Computed values

According to r²SCAN+rVV10, SnH2F2 (space group P21, No. 4) has a volume of 14.2 Å³ per atom.

At the r²SCAN level, Sc2Mn3Ni intermetallic (space group P63/mmc, No. 194) shows a reflectance (450 nm) of 52 %, a reflectance (550 nm) of 53 %, a reflectance (633 nm) of 56 % and a reflectance (650 nm) of 57 %.